{"formula": "HfZr4BN4", "sg": "Cm", "xc": "AM05", "remark": "doubtful: it includes the strain energy of another functional's geometry", "formation energy referenced to the I4/m phases of Hf5BN4 and Zr5BN4 [meV/atom]": 0.252}